First-principles data

We ran r2SCAN meta-GGA on CdMg2S4Zn (I-42m) and found that its net magnetic moment μ is 0.0 μ_B/atom.
We ran r2SCAN meta-GGA on Al15Mg8NiO32 (R-3m) and found that its net magnetic moment μ is 0.1 μ_B/atom.
We ran r2SCAN meta-GGA on MoSi2-type AlAu2 and found that its net magnetic moment μ is 0.0 μ_B/atom.
When SmInS3 (R3c) is calculated with r2SCAN+rVV10 (remark: 4f moments left out), the net magnetic moment μ is 0.0 μ_B/atom.
We ran DFT (PBEsol) on CHf3Si (Cmcm) and found that its net magnetic moment μ is 0.0 μ_B/atom.
We ran r2SCANh on In15IrSe16S8 (Cm) and found that its net magnetic moment μ is 0.0 μ_B/atom.
When CaGe4O9 (C2) is calculated with HSE06 hybrid DFT, the net magnetic moment μ is 0.0 μ_B/atom.
We ran r2SCAN meta-GGA on Al20ScV2 (Fd-3m) and found that its net magnetic moment μ is 0.0 μ_B/atom.
We ran HSE06+D3 on strontium hydroxide (Pnma) and found that its net magnetic moment μ is 0.0 μ_B/atom.
When Na2Ni(C3H2O3N3)4·6H2O (P-1) is calculated with r2SCAN+rVV10, the net magnetic moment μ is 0.0 μ_B/atom.
When S32Ti15V (R-3m) is calculated with r2SCANh (remark: the magnetic order is undecided), the net magnetic moment μ is 0.0 μ_B/atom.
When Ag2BeO4Si (Pca21) is calculated with HSE06 hybrid DFT, the net magnetic moment μ is 0.0 μ_B/atom.